Computed values

RPBE//r2SCAN+rVV10 predicts that the etch step (*Si)2SiCl2 + Cl2(g) → (*Si)SiCl3 + *SiCl (Cl2 breaking the Si-Si back bond; once the site has reacted with 1 Cl2) on (100) surface of Si0.5Ge0.5 in the 2×1 reconstruction with one Cl at each end of every dimer (silicon atom with starting bonds of 2.04 and 2.06 Å to chlorine and 2.33 and 2.33 Å to silicon, losing the 2.33 Å bond, 1.22 nm² simulation cell) (remark: r2SCAN+rVV10 missed its lab check on barriers; a higher saddle may lie on the way; a lower path may exist; includes the strain of a crowded layer; one random arrangement of the alloy) has an E_act (adsorbed reactants → TS) of 1.60 eV, a barrier height relative to the separated reactants of 1.69 eV, an energy barrier for the reverse reaction of 2.99 eV and a ΔE‡_overall (maximum of Ej − Ei with state j after state i) of 1.69 eV.

r2SCAN on r2SCAN+rVV10 geometries gives the reaction Ta-N + NH3 → Ta-NH2 + H-N of one molecule with one Ta-N bond in non-crystalline Ta3N5 (single 1.97 Å bond picked for low TS energy, attacked Ta 5-fold coordinated by N, leaving N 3-fold coordinated by Ta with its other bonds at 100° and 135° to this one) (remark: barely checked against measurements; a learned potential made the glass; other bonds change too; probably about 0.2 eV too low, to judge by coupled cluster on molecules; the search is unsure in glasses with a metal; includes the molecule's move from another atom, where it may react more easily; the attacked bond doesn't fully break) an activation energy Ea from the lowest-energy pre-reaction state at the bond of 0.52 eV.

HSE06-D3(BJ)//r2SCAN+rVV10 with a ωB97M-V cluster correction gives the reaction O-TaCl2(OH)2* + H2O → O-TaCl(OH)3* + HCl (co-reactant's ligand exchange; following O-H* + TaCl5 → O-TaCl4* + HCl and then O-TaCl4* + H2O → O-TaCl3(OH)* + HCl and then O-TaCl3(OH)* + H2O → O-TaCl2(OH)2* + HCl; the grafted Ta is bonded to one O and one OH of the surface) on hydroxylated α-cristobalite SiO2(101) (single silanols, 4.9 OH/nm²) (A_cell = 1.63 nm²) (remark: r2SCAN+rVV10 missed its lab check on barriers; the saddle may be that of another motion) an E_act (adsorbed reactants → TS) of 0.94 eV, an ETS relative to the separated reactants of 0.12 eV, a transition-state energy relative to the adsorbed products of 0.04 eV and an overall kinetic barrier (largest E_later − E_earlier over all pairs of states, counting desorption) of 1.38 eV.

RPBE//r2SCAN+rVV10 gives the reaction AsHC(CH3)3* → AsH* + H* + CH2C(CH3)2(g) (β-hydride elimination; the group's β H atom goes to a surface P atom that is bonded to its site) at two bonded surface atoms (Ga-AsHC(CH3)3 and P-H) on otherwise clean GaP(110) (1.25 nm² cell) (remark: not checked against measurements; a lower path may exist) an E_act of 2.32 eV and a barrier for the back reaction of the adsorbed products of 0.57 eV.